Ca$_2$ZnS$_3$ [P$\bar{3}$m1] was studied in MN15-L, where its harmonic average of the effective mass of holes over crystal directions equals 0.647 m0.